Computed values

Q: What does hybrid DFT (HSE06) give for KSrAs (P4/nmm) (keeping the KSrSb lattice)?
A: The theoretical band-gap energy is 1.08 eV.

Q: What does DFT (r2SCAN) give for Na2PdO3 (C2/m) (remark: doubtful)?
A: The mh* (harmonic average over directions) is 2.041 mₑ.

Q: What does PBEsol+DMFT give for Mn5Ga (Cmmm) (under biaxial strain of +0.5% in the (001) plane)?
A: The theoretical band-gap energy is 0.00 eV.

Q: What does HSE06+BSE give for K2TlBr3 (Immm)?
A: The binding energy of the first direct exciton is 0.927 eV, the photon energy of the first optically allowed exciton resonance is 3.564 eV and the index of refraction at 589 nm (excitons included) is 2.141.

Task: estimate the DFT (r2SCAN) result for VSn2 (Fddd).
Answer: E_f -0.02 eV/atom

Task: estimate the WC result for Zr2TiBi (Cmcm).
Answer: density of electronic states g(E) within roughly 0.2 eV on either side of the Fermi level 1.095 states/eV per atom

Q: What does DFT (r2SCAN) give for Pb3O4 (Pbam) (at 6 GPa)?
A: The mh* (harmonic average over directions) is 0.344 mₑ.

Task: estimate the WC result for CdGeZn2O4 (P2/m).
Answer: average electron effective mass 0.48 mₑ